Task: estimate the SCAN result for Nb3Si2 (space group P4/mbm, no. 127) (15 GPa) (remark: doubtful: the average over energy may be far from the value at the Fermi level itself, and can even change the other way).
Answer: electronic density of states near the Fermi level (within about 0.2 eV) 0.611 states/eV per atom

Task: estimate the SCAN result for KInI3 (space group R-3, no. 148).
Answer: volume per atom 44.2 A^3/atom

Task: estimate the DFT-HSE06 result for ScV2B6 (space group P6/mmm, no. 191) (ordering with P6/mmm symmetry, 42% of pairs unlike).
Answer: electronic density of states near the Fermi level (within about 0.4 eV) 0.224 states/eV per atom

Task: estimate the SevenNet-l3i5+D3(BJ) (machine-learned potential) result for C4H6Cl10Ge4 (space group P-1).
Answer: heat of formation -0.61 eV/atom

Q: What does DFT-PBEsol give for MoNiCuAl (space group P4mm) (-1% biaxial strain in the (100) plane)?
A: The lattice parameter c is 6.809 Å, the density is 8.148 g/cm3, the average nearest-neighbour interatomic distance is 2.503 Å, the shortest Al–neighbor distance in the first coordination shell is 2.436 Å, the d_max from Al to its first coordination shell is 2.737 Å and the strain perpendicular to the (100) plane is 1.081 %.

Q: What does DFT-r2SCAN give for PbMg2Zn2SeTe4 (space group Cm)?
A: The electron effective mass is 0.30 mₑ.

Q: What does PET-OMAD-S+D3(BJ) (machine-learned potential) give for MgCd3Zn2S6 (space group P3m1, no. 156)?
A: The heat of formation is -0.85 eV/atom.

Task: estimate the HSEsol result for In4Al2P5As (space group P3m1) (+1.6% biaxial strain in the (0001) plane, other dimensions held).
Answer: calculated VBM–CBM gap 1.36 eV

Task: estimate the DFT-r2SCAN result for Hf4FeAl2O (space group P-3m1, no. 164).
Answer: magnetization M 0.18 Bohr magnetons per atom

Task: estimate the DFT-r2SCAN result for Sr6TeS4Se (space group C2/m, no. 12) (1 GPa) (remark: doubtful).
Answer: electron effective mass 0.40 mₑ

Q: What does HISS give for C13H16Ru (space group P212121)?
A: The calculated min. direct gap is 4.566 eV.

Q: What does HSE06+BSE give for BaZrF6 (space group Fm-3m, no. 225) ((110) in-plane biaxial strain of -1.5%)?
A: The median of the energy distribution of optical transitions is 9.908 eV.